First-principles data

formula	symmetry	functional	result
BaTm<sub>2</sub>Se<sub>4</sub> (barium thulium selenide)	Pnma	r2SCAN+rVV10	electron effective mass along b 0.25 m_0; effective electron mass in the c direction 0.59 m_0; m<sub>e</sub>*[100] 1.0 m_0
Cu<sub>2</sub>AsS<sub>3</sub>	Cmc2<sub>1</sub>	r²SCAN	Cu-3d N(E<sub>F</sub>) per eV per Cu atom 0.60; As-4s N(E<sub>F</sub>) per eV per As atom 0.088; As-4p N(E<sub>F</sub>) per eV per As atom 0.12; S-3p N(E<sub>F</sub>) per eV per S atom 0.60
TlAgHfSeS<sub>2</sub>	P2<sub>1</sub>/m	r²SCAN	number of 6s electrons per thallium atom in filled states 1.9; VBM-referenced center of mass of the occupied Tl 6s partial DOS -5.04 eV; number of 6p electrons per thallium atom in filled states 0.9; number of 4d electrons per silver atom in filled states 9.8; VBM-referenced center of mass of the occupied Ag 4d partial DOS -4.43 eV; number of 5d electrons per hafnium atom in filled states 2.6
BaGdAuS<sub>3</sub> (barium gadolinium gold sulfide)	Cmcm	r²SCAN	volume 24.6 A^3/atom
SmDy2ErN4	P2/m	r²SCAN	electron effective mass along b 0.17 m_0; electron mass transverse to that direction 0.18 m_0
MgCdS2	P3m1	r²SCAN	heat of formation -1.23 eV atom⁻¹
KFe<sub>4</sub>(PO<sub>4</sub>)<sub>3</sub>	P2<sub>1</sub>/c	r2SCAN+U	distance between the nearest phosphorus and oxygen atoms 1.51 Å; distance between the nearest iron and oxygen atoms 1.99 Å; distance between the nearest potassium and oxygen atoms 2.75 Å
Na2PbSnS4	Pmn21	r2SCAN+rVV10	V<sub>zz</sub>(Sn) 7.19 ×10²¹ V/m²; asymmetry parameter of the electric field gradient at Sn 0.64